Computed values

Q: What does r2SCAN meta-GGA give for Ag2Sc2SnS6 in C2/m (remark: without LO-TO splitting)?
A: The maximum zone-center phonon frequency (no LO-TO splitting) is 326 cm^-1.

Q: What does PBEsol+U give for Y2Ru2O7 in Fd-3m (remark: without LO-TO splitting)?
A: The maximum zone-center phonon frequency (no LO-TO splitting) is 714 cm^-1.

Task: estimate the r2SCAN meta-GGA result for YNiGa4 in Cmcm (remark: without LO-TO splitting).
Answer: maximum zone-center phonon frequency (no LO-TO splitting) 280 cm^-1

Q: What does r2SCAN meta-GGA give for NbVP in Pnma (remark: without LO-TO splitting)?
A: The maximum zone-center phonon frequency (no LO-TO splitting) is 447 cm^-1.

Q: What does r²SCAN+rVV10 give for Pt2IrO6 in C2/m (remark: without LO-TO splitting)?
A: The maximum zone-center phonon frequency (no LO-TO splitting) is 615 cm^-1.

Q: What does r²SCAN+U+rVV10 give for Cs3Mo2Cl9 in P63/mmc (remark: without LO-TO splitting)?
A: The maximum zone-center phonon frequency (no LO-TO splitting) is 340 cm^-1.

Q: What does r²SCAN+rVV10 give for La5CuBi3 in P63/mcm (remark: without LO-TO splitting)?
A: The maximum zone-center phonon frequency (no LO-TO splitting) is 126 cm^-1.

Task: estimate the r2SCAN meta-GGA result for Ba4MgGe2N6 in Fddd (remark: without LO-TO splitting).
Answer: maximum zone-center phonon frequency (no LO-TO splitting) 748 cm^-1

Task: estimate the r2SCAN meta-GGA result for BaAg2S2 in I4/mmm (remark: without LO-TO splitting).
Answer: maximum zone-center phonon frequency (no LO-TO splitting) 266 cm^-1

Q: What does r²SCAN+U give for CoVO4 in Cmcm (remark: without LO-TO splitting)?
A: The maximum zone-center phonon frequency (no LO-TO splitting) is 968 cm^-1.

Q: What does r2SCAN meta-GGA give for γ-TiCu (remark: without LO-TO splitting)?
A: The maximum zone-center phonon frequency (no LO-TO splitting) is 312 cm^-1.

Q: What does PBEsol+U give for pyrochlore Y2V2O7 (remark: without LO-TO splitting)?
A: The maximum zone-center phonon frequency (no LO-TO splitting) is 736 cm^-1.

Task: estimate the r2SCAN meta-GGA result for Ca4InO5 in I4/m (remark: has imaginary modes; without LO-TO splitting).
Answer: maximum zone-center phonon frequency (no LO-TO splitting) 385 cm^-1

Q: What does r2SCAN meta-GGA give for BaSr2GaO4F in I4/mcm (remark: without LO-TO splitting)?
A: The maximum zone-center phonon frequency (no LO-TO splitting) is 659 cm^-1.

Task: estimate the r2SCAN meta-GGA result for TiNb3N4 in Pm-3m (remark: has imaginary modes; without LO-TO splitting).
Answer: maximum zone-center phonon frequency (no LO-TO splitting) 495 cm^-1

Task: estimate the r²SCAN+U result for AuV2O6 in P-1 (remark: without LO-TO splitting).
Answer: maximum zone-center phonon frequency (no LO-TO splitting) 874 cm^-1

Q: What does r²SCAN+U give for Li5CrCl8 in Cmmm (remark: without LO-TO splitting)?
A: The maximum zone-center phonon frequency (no LO-TO splitting) is 388 cm^-1.

Task: estimate the r²SCAN+U result for Ca2MnInO5 in P21 (remark: without LO-TO splitting).
Answer: maximum zone-center phonon frequency (no LO-TO splitting) 643 cm^-1

Q: What does r2SCAN meta-GGA give for ZnBeSe2 in I-42d (remark: without LO-TO splitting)?
A: The maximum zone-center phonon frequency (no LO-TO splitting) is 512 cm^-1.

Task: estimate the r2SCAN meta-GGA result for CsGa3 in I-4m2 (remark: without LO-TO splitting).
Answer: maximum zone-center phonon frequency (no LO-TO splitting) 247 cm^-1

Task: estimate the r2SCAN meta-GGA result for Sr4MgFe2O6S2 in P-4m2 (remark: without LO-TO splitting).
Answer: maximum zone-center phonon frequency (no LO-TO splitting) 628 cm^-1

Q: What does r²SCAN+U give for MnFe(PO4)2 in P21/m (remark: without LO-TO splitting)?
A: The maximum zone-center phonon frequency (no LO-TO splitting) is 1205 cm^-1.

Task: estimate the r2SCAN meta-GGA result for SrCaMgSi2O7 in P21 (remark: without LO-TO splitting).
Answer: maximum zone-center phonon frequency (no LO-TO splitting) 1016 cm^-1

Q: What does r2SCAN meta-GGA give for CsBiF6 in R-3 (remark: without LO-TO splitting)?
A: The maximum zone-center phonon frequency (no LO-TO splitting) is 551 cm^-1.